Simulation summary

Mg3ZnTe4 in P-43m, (110) surface, ending in Mg2Te2 over MgZnTe2, from the bulk band edges by HSE06 hybrid DFT => CBM depth below vacuum 3.3 eV
chalcopyrite copper indium diselenide in No. 122, H at an interstitial site by r2SCAN with HSE06 band edges => (+/0) CTL above the VBM 0.75 eV, (+/0) CTL below the CBM 0.01 eV
Fe2PdBr6Cl2 in No. 147 by r2SCAN+U+rVV10 => energy above hull (E_hull) 98 meV atom⁻¹, density 3.86 g cm⁻³
Si2N2O in Cmc21, O on N's site next to O on N's site by r2SCAN meta-GGA => energy of the lowest-lying structure found with net charge +2 and pair distance 3.88 Å, referenced to the closest pair -0.40 eV
Cu2CdGeSe2S2 in No. 5, small electron polaron by r2SCAN meta-GGA (remark: no self-trapped carrier was found) => self-trapping energy 0.00 eV
MoNbC in P-31m, random alloy by r2SCAN meta-GGA => average molybdenum–carbon nearest-neighbour (NN) separation 2.13 Å, average niobium–carbon nearest-neighbour (NN) separation 2.17 Å
C12H10Cd2N16 in No. 2 by r2SCAN+rVV10 => calculated 1L band gap 1.56 eV, calculated Eg,dir (monolayer) 1.62 eV
CdAlAsSe in No. 160, Al-site vacancy by r2SCAN+rVV10 with HSE06 band edges (remark: further charges may be stable) => N_unpaired (q = +1) 0.00, N_unpaired (q = 0) 1, N_unpaired (q = -2) 1, N_unpaired (q = -3) 0.00
monoclinic ZrO2 in P21/c, Al on Zr's site next to Y on Zr's site by PBE0 => binding energy Eb for (Al_Zr–Y_Zr) (q = -2) from Al_Zr (q = -1) + Y_Zr (q = -1) (positive = bound) 0.09 eV
Ti0.125Cd0.875S in No. 186, random mixed crystal by r2SCAN+rVV10 => ΔE_mix 41.6 meV atom⁻¹, mixing enthalpy interaction parameter 0.760 eV per shared site, net magnetic spin moment μ_spin 0.12 μB per atom, density 4.56 g cm⁻³, departure of the cell volume from Vegard's law (positive if larger) 2.8 %
hexagonal tantalum disilicide, (10-10)-oriented surface, terminated by half a layer of Si over Ta by r2SCAN meta-GGA => work function Φ 4.3 eV; vs experiment: TaSi2 (P6222): work function = 4.71 eV (298 K)
E-phase Mg3Cr2Al18, neutral Cr-site vacancy, chromium-rich environment by r2SCAN meta-GGA => formation energy before geometry optimization 1.77 eV, ΔM_tot -2 μB
yttrium fluoride (YF3) in No. 176, hole trapped by its own lattice distortion by r2SCAN meta-GGA => self-trapping energy 1.77 eV, level position above the VBM 4.67 eV, strain energy of the distorted lattice 2.90 eV, hopping barrier 0.25 eV
InGaZnO4 in P2/m, Hf on In's site next to W on In's site, an ordered alloy by r2SCAN meta-GGA => (3+/2+) CTL above the VBM 1.52 eV
monazite-type strontium selenate, O-site vacancy, atomic position 4e: 0.41, 0.22, 0.12 by r2SCAN with HSE06 band edges (remark: further charges may be stable) => N_unpaired (q = +2) 0.00, N_unpaired (q = +1) 1, N_unpaired (q = 0) 0.00
C12H14CaN8 in No. 14 by r2SCAN+rVV10 => single-layer electron affinity 0.38 eV, layer thickness between outermost atomic planes 6.95 Å, bulk interlayer spacing 8.06 Å, shortest distance between atoms in adjacent layers 2.18 Å
CuAu-ordered InAlAs2, Al-site vacancy by r2SCAN+rVV10 with HSE06 band edges (remark: further charges may be stable) => E_ZPL (hole capture, initial charge 0) 0.94 eV, dFC (hole capture, initial charge state 0) 0.27 eV, Eem (radiative h⁺ capture, initial charge 0) 0.67 eV, emission FWHM at 300 K for hole capture in charge state 0 0.29 eV
EuO(NO3) in Aem2 by r2SCAN+rVV10 => energy above hull (E_hull) 0.0 meV atom⁻¹, E_coh 4.70 eV/atom, density 5.13 g cm⁻³
CuScHfS4 in No. 74, Hf-site vacancy by r2SCAN with HSE06 band edges (remark: further charges may be stable) => (0/4-) CTL above the VBM 0.55 eV, (0/4-) CTL below the CBM 0.35 eV
Mg5CdO6 in C2/m, interstitial O, in the growth that favours it most by r2SCAN with HSE06 band edges (remark: further charges may be stable) => formation energy ΔEf with the Fermi level at the center of the bandgap 2.96 eV
4H-silicon carbide in No. 186, complex formed by Mg replacing Si and Mg replacing Si by r2SCAN meta-GGA (remark: Mg_Si–Mg_Si(-4) may not be converged; Mg_Si–Mg_Si can rearrange into a lower defect) => (3-/4-) CTL above the VBM 2.28 eV
Zr2TiZn3 in P4/mmm, (001) surface, ending in Zn over Zr by r2SCAN meta-GGA => work function Φ 4.1 eV
Ge8Se7S in P-1, (1-12) surface, ending in 4 Se over Se3S, from the bulk band edges by HSE06 hybrid DFT => CBM depth below vacuum 4.0 eV
rock salt rubidium fluoride, F vacancy migration, q = +1 by CCSD(T) embedded in RPA+ => single-hop diffusion barrier at the shortest hop distance of 3.99 Å 0.65 eV